{"formula": "Mg2SiO4", "sg": "Cmc2_1, orthorhombic", "case": "Ti-on-Si substitution, 1/10 substitution", "observed": "undoped Mg2SiO4 (forsterite, Pnma): band gap = 7.8 eV", "xc": "r²SCANh", "computed widest gap near the Fermi level [eV]": 4.190, "computed gap between filled and empty levels [eV]": 4.190}
{"formula": "SrMn2C2", "sg": "I4/mmm, tetragonal", "case": "(100) surface, 7.1-Å-thick slab", "xc": "r2SCAN", "density of states within about 0.2 eV of the Fermi level [states/eV per atom]": 0.523, "spin polarisation near the Fermi level [%]": 29.92, "largest spin moment on one atom [μB]": 3.213}
{"formula": "Sc6RhAs2", "sg": "P-62m, hexagonal", "xc": "SevenNet-0 (machine-learned potential)", "formation energy [eV per atom]": -0.9}
{"formula": "MgCu3Zn2", "case": "(10-10) thin film, approx. thickness 11 Å, Ag instead of the outermost Cu", "xc": "PBEsol", "remark": "doubtful", "density of states within about 0.2 eV of the Fermi level [states/eV per atom]": 0.389}
{"formula": "RuFeIr3", "sg": "C2/m, monoclinic", "xc": "PBEsol", "lowest optical phonon at the zone centre (negative if imaginary) [cm⁻¹]": 76.72}
{"formula": "LaRh3Ga2", "sg": "P6/mmm, hexagonal", "xc": "BEEF-vdW", "density of states within about 0.4 eV of the Fermi level [states/eV per atom]": 0.503}
{"formula": "K2IrO4", "sg": "C2/m, monoclinic", "case": "(001) surface, 11.6-Å-thick slab", "xc": "LDA", "remark": "doubtful: the smearing may have much effect on the result", "spin polarisation near the Fermi level [%]": 73.82, "largest spin moment on one atom [μB]": 0.376}
{"formula": "Sr6AgIn", "sg": "C2/m, monoclinic", "case": "neutral H interstitial, supercell size: 32 atoms", "xc": "optB88-vdW", "density of states within about 0.4 eV of the Fermi level [states/eV per atom]": 0.928}
{"formula": "Ni2ZnAl2", "sg": "P-3m1, trigonal", "case": "(0001) surface, 4.9-Å-thick slab", "xc": "HSE06", "remark": "doubtful", "work function [eV]": 4.5}
{"formula": "Nb3Ag2", "sg": "I4/mmm, tetragonal", "xc": "PET-MAD-S 1.6 (machine-learned potential)", "shear modulus (Hill average) [GPa]": 40.44, "Young's modulus (Hill average) [GPa]": 110.6, "elastic constant C11 [GPa]": 172.4, "elastic constant C12 [GPa]": 138.4, "elastic constant C13 [GPa]": 106.8, "elastic constant C33 [GPa]": 206.1}
{"formula": "BeZnGe2As4", "sg": "I-4, tetragonal", "case": "(100) surface, 11.0-Å-thick slab", "xc": "HSE06", "ionization potential [eV]": 5.4}
{"formula": "InAl2B2As5", "sg": "Cm", "case": "(010) surface, 7.5 Å film", "xc": "PBEsol", "electron affinity [eV]": 4.4}
{"formula": "Hf2PSe", "sg": "R3m, rhombohedral", "case": "As-on-P substitution, 25% As doping", "xc": "HSE12", "density of states within about 0.4 eV of the Fermi level [states/eV per atom]": 0.454}
{"formula": "Mg4Rh2PtAu", "sg": "R-3m, rhombohedral", "case": "(10-10) surface, 5.1-Å-thick slab", "xc": "PBEsol", "density of states within about 0.2 eV of the Fermi level [states/eV per atom]": 0.522}
{"formula": "PdAu3In2", "sg": "C2/m, monoclinic", "case": "(100) surface, 17.8-Å-thick slab", "xc": "r2SCAN", "work function [eV]": 4.4}
{"formula": "PbSn2S2Se", "sg": "Cmc21", "case": "(110) surface, 17.0 Å film", "xc": "rev-vdW-DF2", "remark": "doubtful: it includes the strain energy of another functional's geometry", "surface energy [J/m²]": 0.2}
{"formula": "TiSnPtS6", "sg": "Cm, monoclinic", "xc": "rVV10", "formation energy [eV per atom]": -0.8}
{"formula": "Sc2RhGa8", "sg": "P4/mmm, tetragonal", "case": "neutral missing Sc atom, supercell size: 33 atoms", "xc": "r2SCAN", "density of states within about 0.4 eV of the Fermi level [states/eV per atom]": 0.329}
{"formula": "Cd2Zn5Te7", "sg": "P1, triclinic", "case": "Hg-on-Zn substitution (site 2 of 5), 1/10 substitution", "xc": "PBEsol", "substitution energy [eV]": 0.6}
{"formula": "Cs2CaCl2I2", "sg": "I4/mmm, tetragonal", "case": "(100) surface, 10.8-Å-thick slab", "xc": "PBEsol", "electron affinity [eV]": 1.5}
{"formula": "Pd4Al", "sg": "P2_13, cubic", "xc": "HISS", "density of states within about 0.4 eV of the Fermi level [states/eV per atom]": 0.291}
{"formula": "CuGa2AsSe2", "sg": "Cmc2_1, orthorhombic", "case": "(010) surface, 3.4-Å-thick slab", "xc": "HSEsol", "computed band gap [eV]": 2.5}
{"formula": "Ta2CSb2", "sg": "R-3m", "xc": "HSE06+D3(BJ)", "remark": "doubtful: it includes the strain energy of another functional's geometry", "formation energy [eV per atom]": -0.4}
{"formula": "CaPdNiP2", "sg": "I-4m2, tetragonal", "case": "(100) surface, 8.0-Å-thick slab", "xc": "MS-B86bl", "work function [eV]": 3.7}